DFT results

Formula & Symmetry & measured & Theory & Result \\
\hline
Y3In5 & Cmcm & - & r2SCAN+rVV10 & density ρ 6.87 g/cm³; signed distance to the hull of all other phases (positive above) -28 meV per atom; cohesive energy per atom 3.92 eV atom⁻¹; N(EF) 0.48 per eV per atom \\
CaCu2Zn9 & I41/amd & - & r2SCAN meta-GGA & density ρ 6.95 g/cm³; signed distance to the hull of all other phases (positive above) -18 meV per atom; cohesive energy per atom 2.14 eV atom⁻¹; N(EF) 0.31 per eV per atom \\
rhombohedral antimony telluride & R-3m & density 6.57 g/cm³ & optB86b-vdW & density ρ 6.38 g/cm³; signed distance to the hull of all other phases (positive above) -31 meV per atom; N(EF) 0.00 per eV per atom \\
Ti4Ga2AlGe5 & I-4m2 & - & r2SCAN meta-GGA & density ρ 6.27 g/cm³; signed distance to the hull of all other phases (positive above) 26 meV per atom; cohesive energy per atom 4.40 eV atom⁻¹; N(EF) 0.46 per eV per atom \\
MgNi6Ga6 & P6/mmm & - & r2SCAN meta-GGA & density ρ 7.77 g/cm³; signed distance to the hull of all other phases (positive above) 41 meV per atom; cohesive energy per atom 3.95 eV atom⁻¹; N(EF) 0.48 per eV per atom \\
NaGe2N3 & Cmc21 & - & r2SCAN meta-GGA & density ρ 4.76 g/cm³; signed distance to the hull of all other phases (positive above) -124 meV per atom; cohesive energy per atom 4.19 eV atom⁻¹ \\
Ag16Hg7TiSi8O32 & P1 & - & r2SCAN meta-GGA & density ρ 7.13 g/cm³; signed distance to the hull of all other phases (positive above) 80 meV per atom; cohesive energy per atom 4.20 eV atom⁻¹ \\
Y2AlSi2 & Immm & - & DFT (PBEsol) & density ρ 4.37 g/cm³; N(EF) 0.50 per eV per atom \\
Ca3PtSn3 & C2/m & - & r2SCAN+rVV10 & density ρ 6.02 g/cm³; signed distance to the hull of all other phases (positive above) 2 meV per atom; cohesive energy per atom 4.18 eV atom⁻¹; N(EF) 0.29 per eV per atom \\
Ba2ScO4 & I4/mmm & - & r2SCAN meta-GGA & density ρ 5.48 g/cm³; signed distance to the hull of all other phases (positive above) 57 meV per atom; cohesive energy per atom 5.78 eV atom⁻¹; N(EF) 0.62 per eV per atom \\
yttrium oxytelluride & I4/mmm & - & r2SCAN+rVV10 & density ρ 5.90 g/cm³; signed distance to the hull of all other phases (positive above) -123 meV per atom; cohesive energy per atom 6.66 eV atom⁻¹ \\
ZrMoO4 & I41/amd & - & r2SCAN+U & density ρ 6.60 g/cm³; signed distance to the hull of all other phases (positive above) 46 meV per atom \\
delafossite SmCuO2 & - & - & r2SCAN meta-GGA & density ρ 6.18 g/cm³; signed distance to the hull of all other phases (positive above) 34 meV per atom \\
Sc3CuAl3Ge2 & P-62m & - & r2SCAN meta-GGA & density ρ 4.56 g/cm³; signed distance to the hull of all other phases (positive above) -32 meV per atom; cohesive energy per atom 4.52 eV atom⁻¹; N(EF) 0.43 per eV per atom \\
Ag5Ga & C2/m & - & r2SCAN+rVV10 & density ρ 10.08 g/cm³; signed distance to the hull of all other phases (positive above) 16 meV per atom; cohesive energy per atom 3.15 eV atom⁻¹; N(EF) 0.28 per eV per atom \\
Pt3B2 & R-3c & - & r2SCAN meta-GGA & density ρ 16.41 g/cm³; signed distance to the hull of all other phases (positive above) 10 meV per atom; cohesive energy per atom 6.13 eV atom⁻¹; N(EF) 0.13 per eV per atom \\